Calculated properties

Calculations on the pre-reaction complex of the gas-phase protolysis Ta(CH3O)5 + HCl → Ta(CH3O)4Cl + CH3OH (singlet spin state) with ωB97M-V//ωB97X-D3(BJ) (remark: not checked against measurements) yield a ΔH_298 with respect to the isolated reactants of -27.7 kJ/mol.

With G0W0@ωB97X-D3(BJ)//ωB97X-D3(BJ), we obtain for gaseous SiBrI2 (name: bromodiiodosilyl radical) (remark: not checked against measurements) an ionization energy of occupied level 7, counted from the highest, degenerate levels grouped of 11.1 eV, an ionization energy of occupied level 8, counted from the highest, degenerate levels grouped of 11.8 eV, an ionization energy of occupied level 9, counted from the highest, degenerate levels grouped of 12.2 eV, an ionization energy of occupied level 10, counted from the highest, degenerate levels grouped of 12.7 eV, an ionization energy of occupied level 11, counted from the highest, degenerate levels grouped of 12.8 eV and an ionization energy of occupied level 12, counted from the highest, degenerate levels grouped of 13.1 eV.